Computed values

Crystal & Symmetry & Theory & Result \\
\hline
KNaPrNbO5 & P4/nmm & r2SCAN & Gibbs free energy of OH adsorption 1.36 eV \\
ScMo2O6 & P2_1 & r2SCAN+U & Gibbs free energy of OH adsorption 0.03 eV; O₂ evolution overvoltage 1.32 V; Gibbs free energy change for converting adsorbed OH to adsorbed O 0.59 eV; absolute deviation of the OH* → O* reaction free energy from 1.6 eV 1.01 eV \\
Ta2MoO6 & P-31m & r2SCAN+U & Gibbs free energy of OH adsorption -0.45 eV; O₂ evolution overvoltage 1.57 V; Gibbs free energy change for converting adsorbed OH to adsorbed O 0.23 eV; absolute deviation of the OH* → O* reaction free energy from 1.6 eV 1.37 eV \\
MgVO3 & Cmcm & r2SCAN+U & Gibbs free energy of OH adsorption -0.07 eV; O₂ evolution overvoltage 1.35 V; Gibbs free energy change for converting adsorbed OH to adsorbed O 0.83 eV; absolute deviation of the OH* → O* reaction free energy from 1.6 eV 0.77 eV \\
Ge2MoO6 & C2/c & r2SCAN+U & Gibbs free energy of OH adsorption -0.04 eV; O₂ evolution overvoltage 1.92 V; Gibbs free energy change for converting adsorbed OH to adsorbed O 0.24 eV; absolute deviation of the OH* → O* reaction free energy from 1.6 eV 1.36 eV \\
V3MoO6 & R3 & r2SCAN+U & Gibbs free energy of OH adsorption -0.15 eV; O₂ evolution overvoltage 1.77 V; Gibbs free energy change for converting adsorbed OH to adsorbed O 0.16 eV \\
Dy2FeSbO7 & Imma & r2SCAN+U & Gibbs free energy of OH adsorption 1.99 eV; O₂ evolution overvoltage 0.93 V; Gibbs free energy change for converting adsorbed OH to adsorbed O 2.16 eV; absolute deviation of the OH* → O* reaction free energy from 1.6 eV 0.56 eV \\
GeVO4 & I41md & r2SCAN+U & Gibbs free energy of OH adsorption 0.39 eV; O₂ evolution overvoltage 1.51 V; Gibbs free energy change for converting adsorbed OH to adsorbed O 0.71 eV; absolute deviation of the OH* → O* reaction free energy from 1.6 eV 0.89 eV \\
ScCrTeO6 & P-31c & r2SCAN+U & Gibbs free energy of OH adsorption 0.66 eV; O₂ evolution overvoltage 0.90 V; Gibbs free energy change for converting adsorbed OH to adsorbed O 0.96 eV; absolute deviation of the OH* → O* reaction free energy from 1.6 eV 0.64 eV \\
Y2CrSbO7 & Imma & r2SCAN+U & Gibbs free energy of OH adsorption 1.24 eV; O₂ evolution overvoltage 0.34 V; Gibbs free energy change for converting adsorbed OH to adsorbed O 1.57 eV; absolute deviation of the OH* → O* reaction free energy from 1.6 eV 0.03 eV \\
double perovskite Ba2NiMoO6 & Fm-3m & r2SCAN+U & Gibbs free energy of OH adsorption 0.72 eV; O₂ evolution overvoltage 1.03 V; Gibbs free energy change for converting adsorbed OH to adsorbed O 2.26 eV \\
double perovskite Ca2NiWO6 & - & r2SCAN+U & Gibbs free energy of OH adsorption 0.52 eV; O₂ evolution overvoltage 1.25 V; Gibbs free energy change for converting adsorbed OH to adsorbed O 2.48 eV; absolute deviation of the OH* → O* reaction free energy from 1.6 eV 0.88 eV \\